Simulation summary

With HSE06, we obtain for Zn replacing Zr in monoclinic ZrO2 (spin magnetic moments of 0 and 1 μB in charge states 0 and -1, respectively) (remark: one charge is never the lowest (negative U); one vibration describes it poorly; from an extrapolated curve; such values missed their lab check) an electron–phonon coupling strength (Huang–Rhys factor) in charge state 0, from the geometry of charge state -1 of 39 and an electron–phonon coupling strength (Huang–Rhys factor) in charge state -1, from the geometry of charge state 0 of 140. With r2SCAN, we obtain for a pair made of Zn replacing Al and a H interstitial in wurtzite AlN (N↑ − N↓ equivalent to 0 μB at q = 0 and 1 μB at q = -1, higher-lying local minimum at q = 0) (remark: one charge is never the lowest (negative U); one vibration describes it poorly; such values missed their lab check) an electron–phonon coupling strength (Huang–Rhys factor) in charge state 0, from the geometry of charge state -1 of 67, an effective harmonic phonon energy of the q = 0 potential energy curve in the 0/-1 configuration coordinate diagram of 57 meV and an effective harmonic phonon energy of the q = -1 potential energy curve in the 0/-1 configuration coordinate diagram of 48 meV.